formula  space group  case  functional  result
Hg4SeTe3  P-4m2  -  PBE  lowest ω_opt(Γ) (< 0 if imaginary) 13.69 cm^-1
KLiNb2O6  R3m  +0.8% biaxial strain in the (0001) plane  r2SCAN  cell volume per atom 16 Å³/atom